Calculated properties

| Compound | Case | Method | Remark | Result |
|---|---|---|---|---|
| CHCC(O)O adsorbed on the Ir(100) surface | - | rev-vdW-DF2 | - | net Bader charge of the adsorbate -0.87 e; adsorption-induced work function change at a coverage of one adsorbate per 1.19 nm² 0.25 eV; highest-frequency harmonic mode of the adsorbate 3004 cm-1 |
| adsorbed HCHO on Rh(111) with preadsorbed CH₂CHCH₂ at 3.0 per nm² | 1.01 nm² of surface per periodic cell | rev-vdW-DF2 | - | net Bader charge of the adsorbate -0.51 e; work function change upon adsorption, ΔΦ 0.06 eV; highest-frequency harmonic mode of the adsorbate 2934 cm-1 |
| atomic H coadsorbed with a pre-existing N adlayer (5.4 atoms nm⁻²) on Si-terminated CoSi₂(111) | 1.12 nm² of surface per periodic cell | rev-vdW-DF2 | the surface itself rearranges; the layer rearranges into a lower form than its reference; may include a further rebuilding of the surface; the layer is metastable | net Bader charge of the adsorbate -0.38 e; work function change upon adsorption, ΔΦ -0.05 eV; highest-frequency harmonic mode of the adsorbate 1529 cm-1 |
| CH₂CHCHN(CH₂)CH₂* on NiSi₂(111) (Si-terminated) with 7.8 O per nm² pre-adsorbed | 1.15 nm² of surface per periodic cell | rev-vdW-DF2 | the surface itself rearranges; the layer rearranges into a lower form than its reference; an adsorbed state may be short-lived; the search may have missed a lower arrangement of the layer; may include a further rebuilding of the surface | net Bader charge of the adsorbate -1.65 e; work function change upon adsorption, ΔΦ -1.09 eV; highest-frequency harmonic mode of the adsorbate 3050 cm-1 |
| SiBrCH₃/MoSi₂(110) (tetragonal phase, Mo/Si-terminated) | - | rev-vdW-DF2 | some starts fell apart, so it may be short-lived | net Bader charge of the adsorbate -0.25 e; adsorption-induced work function change at a coverage of one adsorbate per 1.25 nm² -0.08 eV; highest-frequency harmonic mode of the adsorbate 3033 cm-1 |
| SiHCl3 adsorbed on GaN(0001), with OH on three in four of the top Ga atoms and H2O on the rest | coverage 0.95 per nm², intact | r2SCAN+rVV10 | the slab has an unscreened polarization field; the surface is metastable, as it has a lower form; at best metastable, as a reacted form is lower in r2SCAN+rVV10 | net Bader charge of the adsorbate 0.01 e; adsorption-induced change in vacuum level, ΔE_vac 0.22 eV |
| atomic C adsorbed on Ru/Si-terminated CsCl-type RuSi(110) precovered with 6.2 CO per nm² | 0.97 nm² cell | rev-vdW-DF2 | - | net Bader charge of the adsorbate -2.03 e; work function change upon adsorption, ΔΦ -0.01 eV; highest-frequency harmonic mode of the adsorbate 967 cm-1 |
| CNH adsorbate on NiAl(100), Al-terminated | - | rev-vdW-DF2 | - | net Bader charge of the adsorbate -2.54 e; adsorption-induced work function change at a coverage of one adsorbate per 1.0 nm² -0.24 eV; highest-frequency harmonic mode of the adsorbate 3353 cm-1 |